Calculated properties

## O vacancy with added OH near the interface of nitrided SiO2 on the polar faces of 4H-SiC, depth 0.9 Å in the nitrided amorphous SiO2 from interface 1 with the Si-face (0001) 4H-SiC
HISS results
remark: one site in one model; a lower structure may be missing; the same calculation in HSE06 missed its lab check
trap energy ET − EV for the +1/-1 transition, with EV of 4H-SiC: 3.53 eV